[LAK] Ca2CuIn (P4/mmm), on the lattice of Ca2AgIn: N(E) within ~0.2 eV of EF = 0.641 states/eV per atom
[HSE12s] Rb2CsP (Fm-3m, No. 225): average electron effective mass = 0.18 m_e
[HSE06] Au2CrO2 (P-3m1), +0.5% biaxial strain in the (0001) plane: cell volume per atom = 13.2 Å^3/atom
[r2SCAN] InGaS2 (I4/mcm) (remark: without LO-TO splitting): top zone-centre optical mode = 383 cm⁻¹
[r2SCAN] AlCuNiMo (F-43m, No. 216): net magnetization = 0.39 μ_B/atom
[MACE-MPA-0 (machine-learned potential)] Cd3Mg5S6Se2 (P3m1): cell volume per atom = 25.3 Å^3/atom
[mBEEF] CuNiIrBa (R3m, No. 160), (0001) plane strained biaxially by +1.6%: N(E) within ~0.2 eV of EF = 0.679 states/eV per atom, ⟨vF⟩ = 2.423 10⁵ m/s, strain energy = 9.386 meV atom⁻¹, mean in-plane normal stress in the tension-positive convention = 4.524 GPa
[r2SCAN] CaGe (Cmcm, No. 63) (remark: without LO-TO splitting): top zone-centre optical mode = 225 cm⁻¹
[r2SCAN] TiRb2Cl2I4 (C2/m, No. 12) (remark: doubtful): static dielectric constant κ = 13.4
[PBEsol+U] Al2ZnPdEu (Fmm2, No. 42): N(E) within ~0.4 eV of EF = 0.565 states/eV per atom, degree of spin polarisation around EF = 6.69 %, largest atomic spin magnetic moment = 6.708 μ_B
[HSE06] Al2B4N3P3 (C222, No. 21) (remark: doubtful: it includes the strain energy of another functional's geometry): heat of formation = -0.43 eV atom⁻¹
[AM05] Zn2BeHgS2Se2 (P2, No. 3): calculated minimum direct band gap = 1.134 eV
[LDA] ZnRh2Ba (C2/m, No. 12): N(E) within ~0.4 eV of EF = 0.800 states/eV per atom
[HSEsol] ZnNb3 (Pm-3n, No. 223): calculated band gap = 0.00 eV
[PET-OMat-S+D3(BJ) (machine-learned potential)] GaIn3Te2SeS (Cm, No. 8): cell volume per atom = 30.8 Å^3/atom
[HISS] Cu2CoSiSe4 (I-42m, No. 121) (remark: not the ground state): net magnetization = 0.38 μ_B/atom
[SevenNet-l3i5 (machine-learned potential)] famatinite Cu3SbS4, +2% axial strain in the [100] direction: strain energy = 0.754 meV atom⁻¹, longitudinal stress in uniaxial tension (+) or compression (−) = 0.630 GPa
[rVV10] InSbSe3 (Cmc21, No. 36), +3% axial strain in the [100] direction: strain energy = 4.195 meV atom⁻¹, longitudinal stress in uniaxial tension (+) or compression (−) = 1.559 GPa
[PET-MAD-S 1.6 (machine-learned potential)] Ag2CaBaAs2 (P-3m1, No. 164) (remark: without LO-TO splitting): top zone-centre optical mode = 196 cm⁻¹
[PBEsol] InAl2B2N5 (Imm2): cell volume per atom = 9.2 Å^3/atom
[SCAN+rVV10] AlBiTe2 (C2/c): N(E) within ~0.4 eV of EF = 0.341 states/eV per atom
[PBEsol] Ag4ZrY (Cmmm, No. 65): N(E) within ~0.2 eV of EF = 0.504 states/eV per atom, VRH shear modulus G = 35.35 GPa, VRH Young's modulus = 95.58 GPa, directionally averaged bare plasma frequency = 2.989 eV, bulk resistivity × MFP, directional mean = 24.48 10⁻¹⁶ Ω m², Poisson's ratio (Hill) = 0.352
[MS-PBEl] AlB2-type ZrB2: N(E) within ~0.4 eV of EF = 0.101 states/eV per atom
[PET-OMat-S (machine-learned potential)] La2MgCa (Pmm2, No. 25): lowest zone-centre optic mode frequency (negative when imaginary) = 48.12 cm⁻¹